{"compound": "zinc-blende AlP", "space_group": "F-43m, #216", "method": "GFN1-xTB (tight binding)", "volume [Å³ per atom]": 21}
{"compound": "BGaP2", "space_group": "P-4m2, #115", "method": "PBEsol", "B_0 [GPa]": 117}
{"compound": "In2AlP2As", "space_group": "I-4m2, #119", "method": "GFN1-xTB (tight binding)", "Voigt–Reuss–Hill shear modulus [GPa]": 22.76, "Young's modulus (Voigt–Reuss–Hill average) [GPa]": 61.19, "elastic constant C11 [GPa]": 104.0, "elastic constant C12 [GPa]": 40.74, "elastic constant C13 [GPa]": 55.04, "elastic constant C33 [GPa]": 81.28}
{"compound": "MgAu2", "space_group": "Fd-3m, #227", "method": "MACE-MPA-0 (machine-learned potential)", "E_form [eV per atom]": -0.3}
{"compound": "hcp Cd", "method": "r2SCAN", "out-of-plane (c-axis) ρλ product [10⁻¹⁶ Ω m²]": 12.05}
{"compound": "IrCuAl2", "space_group": "P4/mmm, #123", "method": "r2SCAN", "electron-phonon resistivity at 300 K [μΩ·cm]": 10}
{"compound": "CaGeN2", "space_group": "R-3m, #166", "method": "PET-OMat-S (machine-learned potential)", "frequency of the lowest Γ-point optical mode (negative values denote imaginary frequencies) [cm⁻¹]": 95.38}
{"compound": "ordered Sn0.25Si0.75", "space_group": "P3m1, #156", "method": "vdW-DF-cx", "volume [Å³ per atom]": 24}